First-principles data

Task: estimate the LDA (VWN) result for SnCdSe<sub>2</sub> (P4/mmm, no. 123) (fixed CdHgSe<sub>2</sub> cell).
Answer: density of states within about 0.2 eV of the Fermi level 0.203 states/eV per atom and mean Fermi velocity 7.523 10⁵ m/s

Q: What does optB88-vdW give for RhTa<sub>2</sub>Si<sub>2</sub> (P4/mbm, no. 127)?
A: The formation energy is -0.5 eV/atom.

Q: What does GGA-PBEsol give for La4Ni2Zn2BC (I4/mmm)?
A: The formation energy is -0.2 eV/atom.

Q: What does LDA give for InMg<sub>3</sub>N<sub>3</sub> (P4/mmm, no. 123)?
A: The volume is 12 Å³/atom.